With SevenNet-0+D3(BJ) (machine-learned potential), we obtain for a neutral Li-on-C antisite (Li_C) in orthorhombic CLi [Immm] (C-rich limit, 32-atom supercell) an energy of formation of 3.29 eV.